Simulation summary

formula; system; functional; remark; isotropic Nb-93 hyperfine coupling constant of the atom with the largest spin density, charge state -1 [MHz]
Nb on Hf's site near the interface of monoclinic HfO2(001) on amorphous SiO2; 1.0 Å into the monoclinic HfO2 from interface 2, at a site bonded to 7 O; HSE06; "one site in one model; this method missed its lab check"; -348.5